Computed values

[WC] cubic NaSrZnBi (space group F-43m, cubic) (remark: doubtful: the gap is so narrow that the bands may be inverted): mean electron mass = 0.19 m_e
[GGA-PBEsol] Cs2AuCuTe2 (space group C2/m): mean electron mass = 0.29 m_e
[SCAN+rVV10] trigonal CsRbZn2Sb2 (space group P-3m1, trigonal): mean electron mass = 0.04 m_e
[HSE06] 3R-AgAlO2: mean electron mass = 0.51 m_e
[r²SCAN] tetragonal BaWO4 (remark: doubtful): mean electron mass = 1.72 m_e
[HSE06] tetragonal CdSiAsP (space group P-4, tetragonal), 2 + 2 superlattice: mean electron mass = 0.35 m_e
[r²SCAN] tetragonal KAu2P (space group I-42d, tetragonal) (remark: doubtful): mean electron mass = 0.18 m_e
[LDA] monoclinic SiGeS2Se2 (space group C2/m, monoclinic), 1 + 1 superlattice: mean electron mass = 0.79 m_e
[LAK] SnPbBiSbO4Cl2 (space group Amm2), 1 + 1 superlattice: mean electron mass = 0.45 m_e
[TPSS] tetragonal Ga2Te3 (space group I4_1md, tetragonal) (remark: doubtful): mean electron mass = 0.39 m_e; vs experimental value: Ga2Te3 (α, cubic, F-43m): electron mass 0.39 m_e
[r²SCAN] orthorhombic AgGaSeS (space group Pmm2, orthorhombic), 1 + 1 superlattice: mean electron mass = 0.12 m_e
[GGA-PBEsol] orthorhombic Cd4MgHgSe4Te2 (space group Pmm2, orthorhombic), 1 + 1 superlattice (remark: doubtful: the gap is so narrow that the bands may be inverted): mean electron mass = 0.04 m_e
[GGA-PBEsol] trigonal CsAlAsH (space group P3m1, trigonal): mean electron mass = 0.18 m_e
[HSE06] rhombohedral Cs2BiSbS4 (space group R3m, rhombohedral), 1 + 1 superlattice: mean electron mass = 0.26 m_e
[GGA-PBEsol] monoclinic BaCaSeTe (space group P2_1/m, monoclinic) (remark: doubtful): mean electron mass = 0.37 m_e
[r²SCAN] monoclinic YScTa2Ir4Sb4 (space group P2_1, monoclinic), 2 + 2 superlattice: mean electron mass = 0.65 m_e
[GGA-PBEsol] orthorhombic In3Ga3P4As2 (space group C222, orthorhombic), 1 + 1 superlattice: mean electron mass = 0.05 m_e
[r²SCAN] triclinic Cd3Zn3SeSTe4 (space group P1, triclinic), 2 + 2 superlattice: mean electron mass = 0.12 m_e
[GGA-PBEsol] CaMgGeSiN4 (space group P1), 2 + 2 superlattice: mean electron mass = 0.30 m_e
[GGA-PBEsol] Cd3MgSe2S2 (space group R3m), 2 + 2 superlattice: mean electron mass = 0.11 m_e
[HSE06] monoclinic CsRbCaMgSb2 (space group Pm, monoclinic), 2 + 2 superlattice: mean electron mass = 0.18 m_e
[GGA-PBEsol] monoclinic ZrTiGe2O8 (space group P2/c, monoclinic), 2 + 2 superlattice (remark: doubtful): mean electron mass = 3.77 m_e
[vdW-DF3-opt1] Bi2TaVO8 (space group I-4m2), 1 + 1 superlattice (remark: doubtful): mean electron mass = 2.08 m_e
[rMS-RPBEl] monoclinic Cs2BiSbTe4 (space group Pm, monoclinic), 1 + 1 superlattice: mean electron mass = 0.15 m_e